Simulation summary

Task: estimate the r2SCAN with spin–orbit coupling result for monoclinic PdCdK2O4 (space group P2/m).
Answer: valence-band spin splitting 0.00 meV, coefficient α of the SOC-induced valence-band spin splitting 0.00 eV Å, spin splitting of the conduction band 0.00 meV and spin-splitting strength α in the conduction band 0.00 eV Å

Q: What does r2SCAN with spin–orbit coupling give for trigonal RhRaLiF6 (space group P312)?
A: The valence-band spin splitting is 68 meV and the spin splitting of the conduction band is 28 meV.

Q: What does r2SCAN with spin–orbit coupling give for monoclinic V3GaO9 (space group C2/c)?
A: The valence-band spin splitting is 0.00 meV, the coefficient α of the SOC-induced valence-band spin splitting is 0.00 eV Å, the spin splitting of the conduction band is 0.00 meV and the spin-splitting strength α in the conduction band is 0.00 eV Å.

Q: What does r2SCAN with spin–orbit coupling give for Rb2ZnGeCl6 (space group R-3)?
A: The valence-band spin splitting is 0.00 meV, the coefficient α of the SOC-induced valence-band spin splitting is 0.00 eV Å, the spin splitting of the conduction band is 0.00 meV and the spin-splitting strength α in the conduction band is 0.00 eV Å.

Task: estimate the r2SCAN with spin–orbit coupling result for monoclinic CsKN2O6 (space group C2/c).
Answer: valence-band spin splitting 0.00 meV, coefficient α of the SOC-induced valence-band spin splitting 0.00 eV Å, spin splitting of the conduction band 0.00 meV and spin-splitting strength α in the conduction band 0.00 eV Å

Q: What does r2SCAN with spin–orbit coupling give for monoclinic C4H12GaNO (space group P2_1/c)?
A: The valence-band spin splitting is 0.00 meV, the coefficient α of the SOC-induced valence-band spin splitting is 0.00 eV Å, the spin splitting of the conduction band is 0.00 meV and the spin-splitting strength α in the conduction band is 0.00 eV Å.

Q: What does r2SCAN with spin–orbit coupling give for monoclinic PaRb2CsO4 (space group C2/m)?
A: The valence-band spin splitting is 0.00 meV, the coefficient α of the SOC-induced valence-band spin splitting is 0.00 eV Å, the spin splitting of the conduction band is 0.00 meV and the spin-splitting strength α in the conduction band is 0.00 eV Å.

Task: estimate the r2SCAN with spin–orbit coupling result for rhombohedral KHI (space group R3m).
Answer: valence-band spin splitting 0.00 meV and spin splitting of the conduction band 0.00 meV

Task: estimate the r2SCAN with spin–orbit coupling result for monoclinic SnCuYSe3 (space group P2_1/m).
Answer: valence-band spin splitting 0.00 meV, coefficient α of the SOC-induced valence-band spin splitting 0.00 eV Å, spin splitting of the conduction band 0.00 meV and spin-splitting strength α in the conduction band 0.00 eV Å

Task: estimate the r2SCAN with spin–orbit coupling result for tetragonal V2ThSrO8 (space group I-4m2).
Answer: valence-band spin splitting 0.00 meV and spin splitting of the conduction band 0.00 meV

Task: estimate the r2SCAN with spin–orbit coupling result for C10H18CdN4O8 (space group C2/m).
Answer: valence-band spin splitting 0.00 meV, coefficient α of the SOC-induced valence-band spin splitting 0.00 eV Å, spin splitting of the conduction band 0.00 meV and spin-splitting strength α in the conduction band 0.00 eV Å

Q: What does r2SCAN with spin–orbit coupling give for monoclinic ThSrNa2Br8 (space group P2/m)?
A: The valence-band spin splitting is 0.00 meV, the coefficient α of the SOC-induced valence-band spin splitting is 0.00 eV Å, the spin splitting of the conduction band is 0.00 meV and the spin-splitting strength α in the conduction band is 0.00 eV Å.

Q: What does r2SCAN with spin–orbit coupling give for triclinic C14H15N3 (space group P-1)?
A: The valence-band spin splitting is 0.00 meV, the coefficient α of the SOC-induced valence-band spin splitting is 0.00 eV Å, the spin splitting of the conduction band is 0.00 meV and the spin-splitting strength α in the conduction band is 0.00 eV Å.

Task: estimate the r2SCAN with spin–orbit coupling result for monoclinic Al2SeSBr2 (space group Cm).
Answer: valence-band spin splitting 6 meV, coefficient α of the SOC-induced valence-band spin splitting 0.17 eV Å and spin splitting of the conduction band 0.00 meV

Task: estimate the r2SCAN with spin–orbit coupling result for tetragonal SnNa2GeO5 (space group P4/nmm).
Answer: valence-band spin splitting 0.00 meV, coefficient α of the SOC-induced valence-band spin splitting 0.00 eV Å, spin splitting of the conduction band 0.00 meV and spin-splitting strength α in the conduction band 0.00 eV Å

Q: What does r2SCAN with spin–orbit coupling give for monoclinic RbCsCN2 (space group Cm)?
A: The valence-band spin splitting is 0.00 meV and the spin splitting of the conduction band is 0.00 meV.